{"formula": "a-GeO2-TiO2-Al2O3-TeO2 (molar ratio 54.6:22.7:3.1:19.6)", "xc": "r2SCAN", "remark": "a learned potential made the glass", "static relative permittivity": 11.7}
{"formula": "amorphous Hf70Y23Sr7 oxide", "xc": "r2SCAN", "remark": "a learned potential made the glass", "static relative permittivity": 19.2}
{"formula": "a-In0.5Ga0.45Zn0.05O1.475", "xc": "r2SCAN", "remark": "a learned potential made the glass", "static relative permittivity": 14.0}
{"formula": "a-Te52Ge30In18", "xc": "r2SCAN", "remark": "a learned potential made the glass", "static relative permittivity": 25.2}
{"formula": "a-SnO2-ZnO-MgO (molar ratio 60:29:11)", "xc": "r2SCAN", "remark": "a learned potential made the glass", "static relative permittivity": 14.0}
{"formula": "amorphous Ga63Zn32Mg5 oxide", "xc": "r2SCAN", "remark": "a learned potential made the glass", "static relative permittivity": 11.6}
{"formula": "a-ZnO-SiO2-SnO2 (molar ratio 75:17:8)", "xc": "r2SCAN", "remark": "a learned potential made the glass", "static relative permittivity": 11.0}
{"formula": "a-Se54As27In19", "xc": "r2SCAN", "remark": "a learned potential made the glass", "static relative permittivity": 17.0}
{"formula": "amorphous Al67La24Ti9 oxide", "xc": "r2SCAN", "remark": "a learned potential made the glass", "static relative permittivity": 13.1}
{"formula": "amorphous SiO2/Al2O3-doped HfO2 (5.2 mol% SiO2 and 3.6 mol% Al2O3)", "xc": "r2SCAN", "remark": "a learned potential made the glass", "static relative permittivity": 17.1}
{"formula": "a-SiO2-SrO-TiO2-Al2O3 (molar ratio 38.7:26.5:24.3:10.5)", "xc": "r2SCAN", "remark": "a learned potential made the glass", "static relative permittivity": 9.85}
{"formula": "a-In2O3-Ga2O3-GeO2 (molar ratio 53.2:27:19.8)", "xc": "r2SCAN", "remark": "a learned potential made the glass", "static relative permittivity": 13.8}
{"formula": "a-Si0.75N0.25 (ρ = 2.448 g/cm³)", "xc": "r2SCAN", "remark": "a learned potential made the glass", "static relative permittivity": 13.2}
{"formula": "a-Al2O3-CaO-B2O3 (molar ratio 44.8:40:15.2)", "xc": "r2SCAN", "remark": "a learned potential made the glass", "static relative permittivity": 8.19}
{"formula": "a-TiO2-Nb2O5 (molar ratio 77.3:22.7)", "xc": "r2SCAN", "remark": "a learned potential made the glass", "static relative permittivity": 30.6}
{"formula": "a-ZnO-In2O3-SiO2 (molar ratio 43.6:21.2:35.2)", "xc": "r2SCAN", "remark": "a learned potential made the glass", "static relative permittivity": 11.4}
{"formula": "amorphous Ti10Te90 oxide", "xc": "r2SCAN", "remark": "a learned potential made the glass", "static relative permittivity": 21.3}
{"formula": "a-Al2O3-HfO2-La2O3 (molar ratio 29:55.1:15.9)", "xc": "r2SCAN", "remark": "a learned potential made the glass", "static relative permittivity": 17.6}
{"formula": "a-HfO2-Y2O3-TiO2 (molar ratio 70.1:13:16.9)", "xc": "r2SCAN", "remark": "a learned potential made the glass", "static relative permittivity": 21.0}
{"formula": "a-SnO2-ZnO-In2O3-Ga2O3 (molar ratio 63:26.5:6.1:4.4)", "xc": "r2SCAN", "remark": "a learned potential made the glass", "static relative permittivity": 13.7}
{"formula": "amorphous Si70Al15Sr15 oxide", "xc": "r2SCAN", "remark": "a learned potential made the glass", "static relative permittivity": 5.79}
{"formula": "a-Ga2O3-ZnO-SnO2 (molar ratio 29.9:44.2:26)", "xc": "r2SCAN", "remark": "a learned potential made the glass", "static relative permittivity": 12.2}
{"formula": "amorphous Al69Zr21Ti10 oxide", "xc": "r2SCAN", "remark": "a learned potential made the glass", "static relative permittivity": 13.0}
{"formula": "amorphous Al87Zr13 oxynitride with 41% N", "xc": "r2SCAN", "remark": "a learned potential made the glass", "static relative permittivity": 11.3}
{"formula": "amorphous Si69B31 oxide", "xc": "r2SCAN", "remark": "a learned potential made the glass", "static relative permittivity": 3.66}
{"formula": "a-S40As23Te23Ge14", "xc": "r2SCAN", "remark": "a learned potential made the glass", "static relative permittivity": 10.6}
{"formula": "amorphous Al80Si20 oxide", "xc": "r2SCAN", "remark": "a learned potential made the glass", "static relative permittivity": 7.47}
{"formula": "a-SiO2-B2O3-TiO2 (molar ratio 79.5:13.6:6.8)", "xc": "r2SCAN", "remark": "a learned potential made the glass", "static relative permittivity": 3.90}
{"formula": "a-Si0.78B0.13Ca0.09O0.39N0.97", "xc": "r2SCAN", "remark": "a learned potential made the glass", "static relative permittivity": 7.77}
{"formula": "a-Ta2O5-Ga2O3-BaO (molar ratio 62.4:21.1:16.5)", "xc": "r2SCAN", "remark": "a learned potential made the glass", "static relative permittivity": 15.0}
{"formula": "amorphous As30Ge24Te46", "xc": "r2SCAN", "remark": "a learned potential made the glass", "static relative permittivity": 20.6}
{"formula": "a-S36Sb33Ge31", "xc": "r2SCAN", "remark": "a learned potential made the glass", "static relative permittivity": 25.3}